Within LDA, H$_\text{i}$[0] in tetragonal carbon (C) (#141) (referenced to the elemental phases, 32 atoms per supercell, biaxial ε$_∥$ = -1% in (001)) (remark: doubtful: it includes the strain energy of another functional's geometry) is found to have an energy of formation of 5.1 eV.